Ge(111), with one H on each top Ge atom, after adsorbing 4.8 H per nm², 1.25 nm² cell by r2SCAN+rVV10 (remark: a rebuilt layer, which a real surface needn't reach; from a provisional projection) => mean H-Ge ICOHP (added H bonded to 1 Ge) -6.06 eV, mean H-Ge bond order ICOBI (added H bonded to 1 Ge) 0.94